[rev-vdW-DF2] reaction CH3CH2I* → C2H5* + I* on Mo(110) with 1.1 toluene per nm² preadsorbed, 1.75 nm² cell (remark: this method missed its lab check on clean surfaces' barriers; any barrier to entering the layer is left out; further bonds break past the saddle): transition-state energy referenced to the vapour-phase reactant = -1.18 eV
[RPBE//rev-vdW-DF2] dissociation of adsorbed N2H4 into adsorbed NH2NH and H on Ru(10-15) with 1.8 preadsorbed Cp ligands per nm², 1.69 nm² cell (remark: any barrier to entering the layer is left out): transition-state energy referenced to the vapour-phase reactant = 0.02 eV